Simulation summary

PET-OMat-S (machine-learned potential) predicts that Ba2CoAuN2 (#47) has an incompressibility of 80 GPa.